DFT results

aluminum [Fm-3m], decohesion at a (111) layer of rhenium atoms substituting for aluminum, Re coverage 3.63 atoms nm⁻² or 1 per 4 primitive 1×1 cells, no net cell charge, cleavage through a 2.30 Å interlayer gap by DFT (r2SCAN) (remark: this method missed its lab check) -> change in relaxed ideal work of fracture per Re atom (energy at the new surface minus that in the bulk, negative if embrittling) 0.63 eV, relative shift of the relaxed separation work from the pure-crystal value 19.5 %